Within r2SCAN with semicore states, an O atom (bonded to 2 In and 1 Ga at 1.89 to 2.21 Å) in low-density non-crystalline InGaZnO<sub>4</sub> (mass density 5.24 g/cm³) (quenched, defect-free, sample ID 2) (remark: such values missed their lab check; a learned potential made the glass) is found to have a C_Q(¹⁷O) of 6.34 MHz.